Calculated properties

When Pb4Sn4Se2SbTe5 in #160 (middle pair) is calculated with GGA-PBEsol, the pairwise interaction energy ΔE_int (positive = repulsive) is 0.134 eV.
When AlZn7S5Te3 in P1 (far pair) is calculated with PET-OMat-S (machine-learned potential), the pairwise interaction energy ΔE_int (positive = repulsive) is 0.709 eV.
We ran optB88-vdW on Mg2Zr4In9Pb in #8 (close pair) (remark: doubtful: it includes the strain energy of another functional's geometry) and found that its pairwise interaction energy ΔE_int (positive = repulsive) is -0.042 eV.
We ran SevenNet-l3i5 (machine-learned potential) on Sc6WSi7 in #2 (close pair) and found that its pairwise interaction energy ΔE_int (positive = repulsive) is -0.251 eV.
We ran GGA-PBEsol on Ca4Al5NiO13 in #112 (middle pair) (remark: doubtful: the cell, or its vacuum, may be too small for this result) and found that its pairwise interaction energy ΔE_int (positive = repulsive) is 0.015 eV.
When Fr5RbH2Cl4 in Cm (close pair) is calculated with r2SCANh (remark: doubtful: it includes the strain energy of another functional's geometry), the pairwise interaction energy ΔE_int (positive = repulsive) is -0.021 eV.
We ran HSE06+D3(BJ) on Ta3W3S6SbTe5 in #157 (close pair) (remark: doubtful: it includes the strain energy of another functional's geometry) and found that its pairwise interaction energy ΔE_int (positive = repulsive) is -0.270 eV.
When Li18Th9As16Se2 in #12 (middle pair) is calculated with r2SCAN+D4 (remark: doubtful: it includes the strain energy of another functional's geometry), the pairwise interaction energy ΔE_int (positive = repulsive) is 0.096 eV.
We ran OFR2 on Mg7AgSi4 in P-1 (close pair) (remark: doubtful: it includes the strain energy of another functional's geometry) and found that its pairwise interaction energy ΔE_int (positive = repulsive) is 0.082 eV.
When Sn2Bi10Se9O12 in #38 (middle pair) is calculated with PET-OMat-S (machine-learned potential) (remark: doubtful: the cells may differ in a second way, such as a distortion that only some of them made, so their differences needn't come from the stated change), the pairwise interaction energy ΔE_int (positive = repulsive) is 0.460 eV.
When Sn6GaGe8C3 in P1 (middle pair) is calculated with LDA (remark: doubtful: it includes the strain energy of another functional's geometry), the pairwise interaction energy ΔE_int (positive = repulsive) is 0.002 eV.
We ran r2SCAN+rVV10 on Co8Al7W in #139 (close pair) (remark: doubtful: it includes the strain energy of another functional's geometry) and found that its pairwise interaction energy ΔE_int (positive = repulsive) is -0.300 eV.
We ran PET-OMat-S (machine-learned potential) on Y2Pd6PS7 in Cm (close pair) and found that its pairwise interaction energy ΔE_int (positive = repulsive) is 0.051 eV.
We ran PET-MAD-S 1.6 (machine-learned potential) on Ti9In2Pd16 in #12 (far pair) and found that its pairwise interaction energy ΔE_int (positive = repulsive) is -0.012 eV.
We ran r2SCAN+D3(BJ)+SOC on Al16P10SiAs5 in #1 (middle pair) (remark: doubtful: it includes the strain energy of another functional's geometry) and found that its pairwise interaction energy ΔE_int (positive = repulsive) is -0.140 eV.
We ran MACE-MPA-0 (machine-learned potential) on V7SiAl4C4 in #12 (close pair) and found that its pairwise interaction energy ΔE_int (positive = repulsive) is -0.134 eV.